Calculated properties

cubic IrNi8S8 (space group Fm-3m, no. 225) was studied in DFT (r2SCAN), where its magnetic moment on the nickel atom equals 0.36 μB and its magnetic moment on the iridium atom equals 0.03 μB.
cubic BiPd4Ca (space group F-43m, no. 216) was studied in DFT (r2SCAN), where its average Bader volume of Ca equals 12.9 Å³, its average Bader volume of Pd equals 18.6 Å³ and its average Bader volume of Bi equals 24.8 Å³.